Computed values

Al3PAs2 in No. 44 | MACE-MPA-0 (machine-learned potential) | arithmetic mean of the Voigt and Reuss shear moduli 38.94 GPa | Young's modulus (Voigt–Reuss–Hill average) 102.0 GPa
AlGa3N4 in P-43m | PET-OMat-S (machine-learned potential) | arithmetic mean of the Voigt and Reuss shear moduli 110.4 GPa | Young's modulus (Voigt–Reuss–Hill average) 273.1 GPa | mixing energy relative to GaN and AlN in the F-43m structure 1.804 meV per atom | Poisson's ratio (Hill) 0.237 | Vickers hardness predicted by an empirical model 16.67 GPa | polycrystalline P-wave velocity 7.781 km/s
BiBa4Sb in No. 107 | SevenNet-0 (machine-learned potential) | arithmetic mean of the Voigt and Reuss shear moduli 8.66 GPa | Young's modulus (Voigt–Reuss–Hill average) 22.70 GPa | elastic stiffness c11 23.51 GPa | elastic stiffness c12 13.09 GPa | elastic stiffness c13 16.69 GPa | elastic stiffness c33 54.55 GPa
Ca2SnO4 in Pbam | r2SCAN+rVV10 | arithmetic mean of the Voigt and Reuss shear moduli 72.64 GPa | Young's modulus (Voigt–Reuss–Hill average) 185.0 GPa | Poisson's ratio (Hill) 0.273 | polycrystalline P-wave velocity 6.940 km/s | polycrystalline transverse sound velocity 3.876 km/s | Debye characteristic temperature from elastic data 547.8 K
NiIrSi2 in No. 26 | PET-OMat-S (machine-learned potential) | arithmetic mean of the Voigt and Reuss shear moduli 81.88 GPa | Young's modulus (Voigt–Reuss–Hill average) 214.1 GPa
RuBiO3 in No. 161 | PBEsol | arithmetic mean of the Voigt and Reuss shear moduli 67.24 GPa | Young's modulus (Voigt–Reuss–Hill average) 181.5 GPa | elastic stiffness c11 313.9 GPa | elastic stiffness c12 215.8 GPa | elastic stiffness c13 133.5 GPa | elastic stiffness c33 257.2 GPa
NbK3Se4 in No. 161 | PET-OMat-S (machine-learned potential) | arithmetic mean of the Voigt and Reuss shear moduli 7.79 GPa | Young's modulus (Voigt–Reuss–Hill average) 19.77 GPa | elastic stiffness c11 26.47 GPa | elastic stiffness c12 8.87 GPa | elastic stiffness c13 8.69 GPa | elastic stiffness c33 23.62 GPa
Al2GaLuO6 in No. 146 | MACE-MPA-0 (machine-learned potential) | arithmetic mean of the Voigt and Reuss shear moduli 89.58 GPa | Young's modulus (Voigt–Reuss–Hill average) 232.5 GPa | frequency of the highest optical mode at Γ in the computed cell 678.0 cm-1 | mixing energy relative to LuAlO3 and GaAlO3 in the R32 structure 4.169 meV per atom | Poisson's ratio (Hill) 0.298 | polycrystalline P-wave velocity 6.938 km/s
CuNiCo2 in No. 25 | SevenNet-0 (machine-learned potential) | arithmetic mean of the Voigt and Reuss shear moduli 60.19 GPa | Young's modulus (Voigt–Reuss–Hill average) 163.0 GPa | Poisson's ratio (Hill) 0.354
Ga6P3SbAs2 in No. 6 | GFN1-xTB (tight binding) | arithmetic mean of the Voigt and Reuss shear moduli 32.38 GPa | Young's modulus (Voigt–Reuss–Hill average) 82.84 GPa | frequency of the highest optical mode at Γ in the computed cell 317.6 cm-1 | Poisson's ratio (Hill) 0.279 | Vickers hardness predicted by an empirical model 4.889 GPa | polycrystalline P-wave velocity 4.832 km/s
CdTe (cadmium(II) telluride) | Stillinger-Weber (force field) | arithmetic mean of the Voigt and Reuss shear moduli 19.92 GPa | Young's modulus (Voigt–Reuss–Hill average) 51.71 GPa | elastic stiffness c11 63.37 GPa | elastic stiffness c12 32.25 GPa | elastic stiffness c44 23.50 GPa | Poisson's ratio (Hill) 0.298; vs expt.: shear modulus = 14.2 GPa, Young's modulus = 37 GPa (zincblende), C11 = 56.2 GPa (zinc blende, 77 K), C12 = 36.5 GPa (zinc blende), C44 = 20.95 GPa (zincblende), Poisson's ratio = 0.4
Fe3Co2Ni in P4/mmm | MEAM (force field) | arithmetic mean of the Voigt and Reuss shear moduli 65.73 GPa | Young's modulus (Voigt–Reuss–Hill average) 177.8 GPa | elastic stiffness c11 228.4 GPa | elastic stiffness c12 187.7 GPa | elastic stiffness c13 189.7 GPa | elastic stiffness c33 222.0 GPa
LiGaSe2 (lithium gallium diselenide) in No. 160 | PET-OMAD-S+D3(BJ) (machine-learned potential) | arithmetic mean of the Voigt and Reuss shear moduli 14.85 GPa | Young's modulus (Voigt–Reuss–Hill average) 39.62 GPa | elastic stiffness c11 73.83 GPa | elastic stiffness c12 38.18 GPa | elastic stiffness c13 21.64 GPa | elastic stiffness c33 56.43 GPa
Ti4Ni4SnGeSi2 in Pm | PET-OMat-S (machine-learned potential) | arithmetic mean of the Voigt and Reuss shear moduli 66.79 GPa | Young's modulus (Voigt–Reuss–Hill average) 174.6 GPa | frequency of the highest optical mode at Γ in the computed cell 394.7 cm-1 | mixing energy relative to Ti2Ni2GeSi and Ti2Ni2SnSi in the Pmn21 structure 10.98 meV per atom
MoSeTe in P63mc | PET-OMat-S+D3(BJ) (machine-learned potential) | arithmetic mean of the Voigt and Reuss shear moduli 34.79 GPa | Young's modulus (Voigt–Reuss–Hill average) 86.62 GPa | elastic stiffness c11 162.2 GPa | elastic stiffness c12 33.90 GPa | elastic stiffness c13 16.99 GPa | elastic stiffness c33 81.46 GPa
BiSbN2F2 in No. 15 | PET-MAD-S 1.6+D3(BJ) (machine-learned potential) | arithmetic mean of the Voigt and Reuss shear moduli 40.09 GPa | Young's modulus (Voigt–Reuss–Hill average) 101.8 GPa | Poisson's ratio (Hill) 0.269
Co5IrMoW in No. 38 | PET-OMat-S (machine-learned potential) | arithmetic mean of the Voigt and Reuss shear moduli 133.1 GPa | Young's modulus (Voigt–Reuss–Hill average) 340.1 GPa | Poisson's ratio (Hill) 0.277 | polycrystalline P-wave velocity 5.742 km/s | polycrystalline transverse sound velocity 3.187 km/s | Debye characteristic temperature from elastic data 459.8 K
ordered Al1.25In0.75NP in No. 8 | PET-OMat-S (machine-learned potential) | arithmetic mean of the Voigt and Reuss shear moduli 52.77 GPa | Young's modulus (Voigt–Reuss–Hill average) 135.0 GPa | frequency of the highest optical mode at Γ in the computed cell 569.8 cm-1 | mixing energy relative to In2NP and Al2NP in the Pmc21 structure 80.10 meV per atom
ordered MgCd0.5Zn0.5CuO3 in No. 8 | MACE-MPA-0 (machine-learned potential) | arithmetic mean of the Voigt and Reuss shear moduli 26.15 GPa | Young's modulus (Voigt–Reuss–Hill average) 72.67 GPa | frequency of the highest optical mode at Γ in the computed cell 517.1 cm-1 | mixing energy relative to Mg2CdZn3O6 and Mg2CdCu3O6 in the Cm structure 12.48 meV per atom | Poisson's ratio (Hill) 0.390 | polycrystalline P-wave velocity 5.459 km/s
NaLiSrGeS4 in I-4 | r2SCAN | arithmetic mean of the Voigt and Reuss shear moduli 19.03 GPa | Young's modulus (Voigt–Reuss–Hill average) 49.34 GPa | frequency of the highest optical mode at Γ in the computed cell 398.8 cm-1 | Poisson's ratio (Hill) 0.296 | polycrystalline P-wave velocity 4.714 km/s | polycrystalline transverse sound velocity 2.536 km/s
Co2W2BP in No. 31 | MACE-MPA-0 (machine-learned potential) | arithmetic mean of the Voigt and Reuss shear moduli 139.4 GPa | Young's modulus (Voigt–Reuss–Hill average) 366.7 GPa | Poisson's ratio (Hill) 0.315 | polycrystalline P-wave velocity 6.257 km/s | polycrystalline transverse sound velocity 3.250 km/s | Debye characteristic temperature from elastic data 486.1 K
PtNiCo5Fe7 in No. 38 | EAM (force field) | arithmetic mean of the Voigt and Reuss shear moduli 68.36 GPa | Young's modulus (Voigt–Reuss–Hill average) 183.6 GPa | frequency of the highest optical mode at Γ in the computed cell 316.7 cm-1
CuIrBeLi in No. 216 | SevenNet-l3i5 (machine-learned potential) | arithmetic mean of the Voigt and Reuss shear moduli 57.27 GPa | Young's modulus (Voigt–Reuss–Hill average) 156.4 GPa | elastic stiffness c11 234.7 GPa | elastic stiffness c12 172.7 GPa | elastic stiffness c44 86.31 GPa | Poisson's ratio (Hill) 0.365
ordered Cs0.5Li0.5Br0.5Cl0.5 in No. 129 | PBE | arithmetic mean of the Voigt and Reuss shear moduli 6.24 GPa | Young's modulus (Voigt–Reuss–Hill average) 16.53 GPa | elastic stiffness c11 23.05 GPa | elastic stiffness c12 19.99 GPa | elastic stiffness c13 6.01 GPa | elastic stiffness c33 31.28 GPa
BiSbSeTe2 in No. 160 | PET-OMat-S+D3(BJ) (machine-learned potential) | arithmetic mean of the Voigt and Reuss shear moduli 22.04 GPa | Young's modulus (Voigt–Reuss–Hill average) 56.62 GPa | elastic stiffness c11 82.03 GPa | elastic stiffness c12 25.86 GPa | elastic stiffness c13 33.02 GPa | elastic stiffness c33 52.43 GPa
In6P5As in No. 8 | PET-MAD-S 1.6 (machine-learned potential) | arithmetic mean of the Voigt and Reuss shear moduli 28.60 GPa | Young's modulus (Voigt–Reuss–Hill average) 74.53 GPa
VHfO4 in No. 14 | PET-OMat-S (machine-learned potential) | arithmetic mean of the Voigt and Reuss shear moduli 100.3 GPa | Young's modulus (Voigt–Reuss–Hill average) 259.9 GPa | frequency of the highest optical mode at Γ in the computed cell 766.0 cm-1 | Poisson's ratio (Hill) 0.295 | polycrystalline P-wave velocity 6.990 km/s | polycrystalline transverse sound velocity 3.769 km/s
VTiTa2O8 in No. 8 | SevenNet-l3i5 (machine-learned potential) | arithmetic mean of the Voigt and Reuss shear moduli 48.78 GPa | Young's modulus (Voigt–Reuss–Hill average) 132.3 GPa | frequency of the highest optical mode at Γ in the computed cell 871.7 cm-1
InAl2F9 in No. 164 | PET-MAD-S 1.6 (machine-learned potential) | arithmetic mean of the Voigt and Reuss shear moduli 57.58 GPa | Young's modulus (Voigt–Reuss–Hill average) 148.6 GPa | frequency of the highest optical mode at Γ in the computed cell 754.9 cm-1 | Poisson's ratio (Hill) 0.290 | polycrystalline P-wave velocity 7.477 km/s | polycrystalline transverse sound velocity 4.066 km/s
AlInO3 in No. 161 | MACE-MPA-0 (machine-learned potential) | arithmetic mean of the Voigt and Reuss shear moduli 91.25 GPa | Young's modulus (Voigt–Reuss–Hill average) 231.6 GPa | elastic stiffness c11 344.3 GPa | elastic stiffness c12 148.2 GPa | elastic stiffness c13 84.69 GPa | elastic stiffness c33 231.4 GPa
TaNbC2 in P-6m2 | MACE-MPA-0 (machine-learned potential) | arithmetic mean of the Voigt and Reuss shear moduli 82.27 GPa | Young's modulus (Voigt–Reuss–Hill average) 226.4 GPa | elastic stiffness c11 447.5 GPa | elastic stiffness c12 221.9 GPa | elastic stiffness c13 202.0 GPa | elastic stiffness c33 604.0 GPa
ordered Hf0.25Zr0.75SiSe0.5S0.5 in No. 107 | PET-OMAD-S (machine-learned potential) | arithmetic mean of the Voigt and Reuss shear moduli 76.95 GPa | Young's modulus (Voigt–Reuss–Hill average) 190.2 GPa | frequency of the highest optical mode at Γ in the computed cell 376.8 cm-1 | mixing energy relative to Zr2Si2SeS and Hf2Si2SeS in the P4mm structure 0.597 meV per atom | Poisson's ratio (Hill) 0.236 | polycrystalline P-wave velocity 5.928 km/s